Calculated properties

We ran r2SCAN molecular dynamics on the recoil ejection of O from the surface of amorphous SiO2 with 4.1 Si-CH3 per nm² (T = 0 K, cell area A = 1.45 nm², E_recoil = 10.5 eV, outward and ⊥ surface, O bound to 2 substrate Si atoms, height −1.86 Å relative to the topmost atom, single trajectory) (remark: a learned potential made the glass) and found that its force pulling the O atom back toward the surface at 4.95 fs is 6.85 eV/Å, its force pulling the O atom back toward the surface at 11.02 fs is 7.03 eV/Å, its force pulling the O atom back toward the surface at 19.48 fs is 3.82 eV/Å, its force pulling the O atom back toward the surface at 31.48 fs is 1.21 eV/Å, its force pulling the O atom back toward the surface at 47.98 fs is 0.38 eV/Å and its force pulling the O atom back toward the surface at 65.98 fs is 0.11 eV/Å.